DFT results

LaPd4Sn6 (I-42m) was studied in MACE-MPA-0 (machine-learned potential), where its formation energy equals -0.53 eV per atom.

Within r2SCAN meta-GGA, Ti8Mo4NiRh3 (Pm-3m) is found to have a formation energy of -0.49 eV per atom.

Within PET-OMat-S (machine-learned potential), ordered Ta2.5Nb1.5N3 (C2/m) is found to have a volume of 12.1 Å³ per atom.

Within DFT (PBEsol), Co3Ni2Ag3 (Cmmm) is found to have a theoretical band gap of 0.00 eV.

Within DFT (PBEsol), the (010) facet of Sr3Al2Si2 (Immm) (9.5 Å slab) is found to have a theoretical band gap of 0.00 eV.

Fe substituting for Ir in IrCo6 (P-6m2) (16.7% Fe) was studied in r2SCAN meta-GGA (remark: doubtful: differences from other cells or methods may come from unequal k-meshes, smearings or other settings), where its net spin moment of the cell equals 69.58 μB.

Within HISS, YZnNiGe2 (I-4m2) is found to have a density of states within about 0.2 eV of the Fermi level of 0.171 states/eV per atom.

The (100) facet of MnRu3 (Pmmn) (8.3 Å slab) was studied in TASK (remark: doubtful), where its density of states within about 0.2 eV of the Fermi level equals 0.753 states/eV per atom, its spin polarisation near the Fermi level equals 11.73 % and its largest spin moment on one atom equals 4.147 μB.

Within MACE-MPA-0 (machine-learned potential), double perovskite Sr2InReO6 is found to have a formation energy of -2.28 eV per atom.

Ga(Mn) in MnIn2GeO6 (R3) (1 out of 4) was studied in r2SCAN meta-GGA, where its substitution energy equals 1.28 eV.

SrGeV2O8 (C2/m) was studied in MGGAC, where its hole mass (harmonic mean over directions) equals 1.923 m_e.

Within DFT (PBEsol), the (11-20) facet of Nb3WCN3 (P3m1) (7.3 Å slab) is found to have a density of states within about 0.2 eV of the Fermi level of 0.564 states/eV per atom.

Within DFT (PBEsol), Ir(Ge) in phenacite-type Ge3N4 (1 out of 18) (remark: doubtful: two programs disagree under PBEsol) is found to have a substitution energy of 4.37 eV.

Within r2SCAN meta-GGA, MnFe2Ni3 (C2/m) is found to have a net magnetic moment of 1.93 μB per atom.

Within r2SCAN meta-GGA, the (010) facet of Zr3Ti2TaN6 (C2/m) (4.7 Å slab) is found to have a work function of 2.96 eV.

The (100) facet of KSnH (Ama2) (14.0 Å slab) was studied in sX-LDA (remark: doubtful: it includes the strain energy of another functional's geometry), where its surface energy equals 0.48 J/m².

The (10-10) facet of La2Pd3Zn6 (P-62m) (6.6 Å slab) was studied in HSE06 hybrid DFT, where its density of states within about 0.2 eV of the Fermi level equals 0.472 states/eV per atom.

BaLa2Zn3 (P4/mmm) was studied in HISS, where its theoretical band gap equals 0.00 eV.

Within AM05, neutral Sc(Hf) in ScHfPtPd (F-43m) (32-site supercell) is found to have a density of states within about 0.4 eV of the Fermi level of 0.817 states/eV per atom.

Neutral V(In) (11-fold site) in YbCoIn5 (P4/mmm) (relative to the pure elements, supercell of 28 atoms) was studied in PET-OMat-S (machine-learned potential), where its formation energy equals 0.90 eV.

Within PBEsol+DMFT, Ag(Ir) in MnIrCoGe (F-43m) (1 out of 8) is found to have a largest lasting moment of a d shell in the paramagnet of 3.645 μB and a largest instantaneous moment of a d shell of 3.784 μB.

Pt substituting for Ni in RhNiCu2Al4 (C2) (1 in 4) was studied in OFR2 (remark: doubtful: it includes the strain energy of another functional's geometry), where its substitution energy equals -0.56 eV.

The (100) surface of Co2AgCu (I4/mmm) (5.3 Å film) was studied in r2SCAN meta-GGA (remark: doubtful), where its density of states within about 0.2 eV of the Fermi level equals 0.562 states/eV per atom and its spin polarisation near the Fermi level equals -52.45 %.

Within DFT-LDA, BaAu2GaGe (P4/nmm) is found to have a density of states within about 0.2 eV of the Fermi level of 0.458 states/eV per atom.

The (11-20) facet of Mg2PbS3 (P-3m1) (9.5 Å slab) was studied in HLE17, where its ionization potential equals 5.66 eV.

Within DFT-LDA, a neutral Pt vacancy in IrPt (P4/nmm) (32-atom cell) is found to have a density of states within about 0.4 eV of the Fermi level of 1.171 states/eV per atom.

Within SevenNet-l3i5 (machine-learned potential), U4SbPN4 (Cmmm) is found to have a transverse speed of sound in a polycrystal of 1.743 km/s and an elastic Debye temperature of 224.9 K.

Within HISS+SOC, the (100) facet of Na2UO4 (Pbam) (5.7 Å slab) is found to have an electron affinity of 2.23 eV.

ordered Mg0.25Zn0.75S0.5Se0.5 (R3m) was studied in WC, where its theoretical widest gap near the Fermi level equals 1.603 eV and its theoretical gap between filled and empty levels equals 1.603 eV.

The (010) facet of TaMo (C2/m) (6.8 Å slab) was studied in r2SCAN meta-GGA, where its surface energy equals 3.00 J/m².

A neutral Rb vacancy in Rb2NaP (P63/mmc) (32-atom cell) was studied in r2SCAN meta-GGA, where its mean outward shift of the defect site's first shell of neighbours equals -0.170 Å and its largest shift of a host atom equals 0.455 Å.

A vanadium dopant on a tantalum site in TaNi (P4/nmm) (1 out of 16) was studied in r2SCAN meta-GGA, where its density of states within about 0.4 eV of the Fermi level equals 0.527 states/eV per atom.